First-principles data

[r²SCAN] Nb2V3Ga (P6_3/mmc): unscreened intraband plasma energy = 3.72 eV, first (lowest) plasmon energy = 19.73 eV, plasmonic figure of merit −ε′/ε″ at 633 nm = 0.08, percentage of solar radiation absorbed by an opaque slab = 37 %, visible light transmission (VLT) through a 10 nm film = 18 %, energy width ΔE of the hyperbolic window = 0.00 eV
[r2SCAN+rVV10] InSn2Sb3 (I4/mmm): In–Sb nearest-neighbor distance = 3.03 angstrom, Sn–Sb nearest-neighbor distance = 3.03 angstrom
[r²SCAN] YMg3Ni8 (R3m): average Bader charge of Y = 1.53 e, average Bader charge of Mg = 1.58 e, average Bader charge of Ni = -0.78 e
[r2SCAN shifted to the HSE06 gap] YAgF4 (I41/amd): static index of refraction (electronic only) = 1.58, ion-clamped dielectric constant = 2.49, optical constant n at 589 nm = 1.59, birefringence in the long-wavelength limit = 0.001, birefringence at a wavelength of 589 nm = 0.001, Abbe coefficient = 74